Computed values

crystal & symmetry & system & functional & remark & result \\
\hline
Si dangling bond (backed by three O) with added H near the interface of nitrided SiO2 on Si0.75Ge0.25(110) strained to Si & - & 6.1 Å into the a-SiO$_{2}$ from interface 1 & r2SCAN & one site in one model; shallow levels aren't counted; a lower structure may be missing & sole stable charge state within the Si$_{0.75}$Ge$_{0.25}$ band gap 0.00 e \\
gas-phase reaction P(SMe)3 → P(SMe)2 + SMe & - & - & a collision-limit estimate on ωB97M-V//PBE0-D3(BJ) & not checked against measurements & upper bound on log10(k∞/s⁻¹) at 200 °C -9.3; upper bound on log10(k∞/s⁻¹) at 300 °C -4.3; upper bound on log10(k∞/s⁻¹) at 400 °C -0.9 \\
aqueous conversion of [VOCl(OH)(H2O)2] (square pyramidal, doublet) to [VOCl(OH)(H2O)3] (octahedral, doublet) & - & water gained or lost referenced to the liquid & ωB97M-V/SMD//B3LYP-D4 with 12 explicit outer waters and a learned potential's vibrations & not checked against measurements; unsure by about 10 kJ/mol & standard Gibbs energy change at 25 °C 14.0 kJ mol⁻¹ \\
the reaction CH3C(CH3)NCCH* → CH3C(CH3)N* + CHC* on Co/Si-terminated CoSi(100) & - & - & harmonic transition-state theory on r²SCAN+rVV10//rev-vdW-DF2 & the same calculation in rev-vdW-DF2 missed its lab check on barriers; the barrier may be too low, as DFT didn't follow the whole path; the slab's lower magnetic state isn't used & log10 of the forward rate coefficient in s⁻¹ at 200 °C 6.7; log10 of the forward rate coefficient in s⁻¹ at 300 °C 7.7; log10 of the forward rate coefficient in s⁻¹ at 400 °C 8.4; log10(k$_{rev}$/s⁻¹) at 300 °C, per site at unit coverages 2.6; log₁₀ of the surface reaction probability per collision from the gas phase at 300 °C 0.0 \\
amorphous indium gallium zinc oxide (In:Ga:Zn = 3:2:1 in atomic ratio) with interstitial oxygen & - & at a site where it rests at charge 0 as a peroxide ion, with O bonded to In at 2.15 Å, Zn at 2.17 Å, In at 2.55 Å, and O bonded to Ga at 1.88 Å, Zn at 2.19 Å & DD-PBE0 & a learned potential made the glass; not checked against measurements, and a related check on crystals missed; a single hole may be bound too weakly; one site in one model & (0/1−) acceptor level below the conduction band 0.83 eV; (1−/2−) double acceptor level below the conduction band 1.54 eV; (0/1−) acceptor level above the valence band 2.44 eV; (1−/2−) double acceptor level above the valence band 1.73 eV \\
ordered Hf$_{0.5}$Zr$_{0.5}$O$_{2}$ & Pc & La$_{\mathrm{Zr}}$, polar orthorhombic phase, Hf and Zr in alternate (001) planes, charge 0, spin 1/2, about C1 symmetry, nucleus: O with 1 O at 2.08 Å, 2 Hf at 2.19 to 2.34 Å and 2 Zr at 2.21 to 2.27 Å, 2.08 Å from the atom with the most spin & HSE06 & a lower, rearranged state exists & isotropic hyperfine interaction with the oxygen-17 nucleus -73.4 MHz; ¹⁷O dipolar hyperfine coupling T (A∥ = a$_{iso}$ + 2T) -65.3 MHz; ¹⁷O nuclear quadrupole coupling e²Qq/h -6.39 MHz; η$_{EFG}$ 0.20; spin density integrated over the atom's Voronoi cell 0.399 electrons; N$_{s}$↑ − N$_{s}$↓ in the atom's PAW sphere 0.012 electrons \\
InGaZnO$_{4}$ (amorphous, clean surface) & - & etch step CF3I(g) → CF3 (on 1 O) + I (on 2 Zn) (CF3I breaking its C-I bond), simulation box with 1.16 nm² in-plane area & r²SCAN+rVV10 & one patch of a glass that a learned potential made & slab HOMO energy vs. vacuum before the reaction step -7.24 eV; slab conduction band minimum (CBM) including surface states, relative to vacuum, before reaction -5.32 eV; outward dipole moment of the cell at the TS relative to the unreacted surface 0.49 e Å \\
gas-phase dissociative ionization e⁻ + SiEt(NMe2)3 → SiEt(NMe2)2⁺ + NMe2 + 2 e⁻ & - & - & B2GP-PLYP-D3(BJ)//ωB97X-D3(BJ) & not checked against measurements & thermodynamic threshold energy at 0 K 9.15 eV \\
diamond cubic Si & Fd-3m & B on Si's site next to interstitial C, charge 0, C2v symmetry & r2SCAN & - & B-C bond distance at the defect in the 64-site cell with one k-point 1.473 Å; net integrated spin magnetization 1 μB \\
reaction Mo(N(CH3)2)4* → Mo(N(CH3)2)3* + N(CH3)2* on Si-terminated tetragonal MoSi2(112) precovered with 3.6 N(CH3)2 per nm² & - & slab area 1.65 × 10⁻¹⁴ cm² per cell & rev-vdW-DF2 & this method missed its lab check on clean surfaces' barriers; DFT didn't follow the whole path & forward activation barrier from the adsorbed reactant 2.16 eV; E$_{TS}$ relative to the gas-phase reactant 1.43 eV \\
CH2 adsorbed on Rh(211) & - & - & rev-vdW-DF2 & - & q$_{Bader}$(ads) -0.20 e; adsorbate-induced work function change, one adsorbate per 1.07 nm² -0.08 eV; highest-frequency harmonic mode of the adsorbate 3002 cm-1 \\
the gas-phase ion-pair formation e⁻ + CrF → Cr⁺ + F⁻ + e⁻ & - & - & CCSD(T)//ωB97X-D3(BJ) & not checked against measurements & thermodynamic threshold energy at 0 K 8.47 eV \\
amorphous multicomponent oxide with In, Ga and Zn cations in a mole ratio of 1:3:2 & - & Ga atom (neighbours O at 1.83, 1.84, 1.90 and 1.91 Å; nearest metal Zn at 2.97 Å; 2.79 Å from the defect) at interstitial H (charge 0; as H on metal; nearest metals Zn at 1.8 Å, Ga at 1.9 Å, Ga at 2.8 Å, Ga at 2.8 Å and Zn at 3.1 Å) & LAK on r²SCAN geometries & a learned potential made the glass; this form is never the stable one in HSE06 & N$_{s}$↑ − N$_{s}$↓ in the atom's PAW sphere -0.003 electrons; α minus β p-electron population in the atom's PAW sphere -0.004 electrons; d contribution to the atomic spin moment inside the PAW sphere 0.001 electrons \\
5-atom iridium cluster on the (111) surface of platinum & - & adsorption only, no surface reaction & r²SCAN+rVV10 & this method missed its lab check; includes a change of the slab's own moment; the program warned about an electronic state & energy of the heaped or upright form less the flat-lying form 0.43 eV \\
dissociation of adsorbed MoH(CO) into adsorbed Mo(CO) and H on Mo(110) & - & - & r²SCAN+rVV10//rev-vdW-DF2 & this method puts whole depositions too far uphill & reaction energy with each species adsorbed separately 0.21 eV \\
the aqueous cleavage of the Si-C bond of Si(OH)3-CH2SiH3 (a cluster model of SiC or SiCO) by F⁻ & - & 2 further explicit waters, etchant at 1 mol/L, associative path & DLPNO-CCSD(T)/CBS//B3LYP-D4 plus ωB97M-V/SMD solvation & this method missed its lab check; the change with temperature is unreliable & log10 of the pseudo-first-order Eyring rate constant per bond in s⁻¹ at 80 °C and 1 mol/L etchant -5.6 \\